Crystal & Symmetry & System & Theory & Remark & Result \\
\hline
Cl4IRb5 & I4/mmm & - & TASK & - & CBM effective mass 0.59 mₑ \\
MgCr2Te4 (magnesium chromium telluride) & Fd-3m & neutral Mg(Cr) defect, 28-site supercell & DFT (r2SCAN) & doubtful: the moment doesn't fit the electron count, so bands are partly filled on this k-mesh & theoretical maximum bandgap in the neighbourhood of the Fermi energy 0.336 eV; theoretical energy gap between occupied and unoccupied states 0.000 eV \\
Sc6IrTe2 (scandium iridium telluride) & P31m & P(Te) defect, 1 of 12 replaced & DFT (r2SCAN) & - & substitution energy E_sub -0.60 eV \\
Pb3S4SeSn2 & Imm2 & neutral V(Sn) defect (site 2 of 2), 30-atom simulation cell, with respect to the elemental phases & DFT (LDA) & doubtful: it includes the strain energy of another functional's geometry & E_f 1.50 eV \\